First-principles data

monoclinic (P21/c) HfO2 with Sc on 12.5% of the cation sites and W on 6.25% of the cation sites, stress-free, one quasi-random Hf26Sc4W2O64 cell; r2SCAN+rVV10; effective coordination number of scandium: 6.6; mean bond length around Sc: 2.145 Å; effective coordination number of hafnium: 6.7; mean bond length around Hf: 2.121 Å; effective coordination number of tungsten: 6.2; mean bond length around W: 1.967 Å